{"compound": "Br1 Ge2 P1", "system": "freestanding sheet, uniaxial strain of +2.4% parallel to the shortest primitive vector", "method": "HSE06@PBE", "calculated minimum direct band gap [eV]": 1.622}
{"compound": "Hf1 S4 Zr1", "system": "freestanding sheet, +3% in-plane uniaxial strain perpendicular to the shortest lattice vector", "method": "PBE0@PBE", "calculated minimum direct band gap [eV]": 2.929}
{"compound": "tetragonal perovskite PbTiO3", "method": "HSE06 hybrid DFT", "calculated minimum direct band gap [eV]": 3.517}
{"compound": "Ge1 S8 Sb4 Sn1", "space_group": "P1", "method": "HSE06@PBE", "calculated minimum direct band gap [eV]": 1.988}
{"compound": "Cd3 S2 Se1", "space_group": "I-4m2", "method": "PBE+D3(BJ)", "calculated minimum direct band gap [eV]": 0.846}
{"compound": "Ga1 Lu3 O6", "space_group": "Cm", "method": "HSE06@PBE", "calculated minimum direct band gap [eV]": 4.632}
{"compound": "gudmundite (FeSbS)", "method": "HSE06 hybrid DFT", "calculated minimum direct band gap [eV]": 1.724}
{"compound": "Ge1 Se2 Sn1", "system": "freestanding sheet, both in-plane lattice constants changed by +2.4%", "method": "rev-vdW-DF2", "calculated minimum direct band gap [eV]": 1.327}
{"compound": "BeTeO4", "space_group": "I-4", "method": "GW (G0W0 from PBE)", "calculated minimum direct band gap [eV]": 5.554}
{"compound": "ZrGe2N4", "space_group": "R3m", "method": "GLLB-SC", "calculated minimum direct band gap [eV]": 1.987}
{"compound": "8H-SiC", "space_group": "P63mc", "system": "+1.6% strain applied along the [1-100] axis", "method": "HSE06@PBE", "calculated minimum direct band gap [eV]": 3.822, "measured": "unstrained SiC (cubic, F-43m): smallest direct gap = 6.0 eV (300 K)"}
{"compound": "antifluorite K2SnCl6", "method": "HSE06 hybrid DFT", "calculated minimum direct band gap [eV]": 3.773}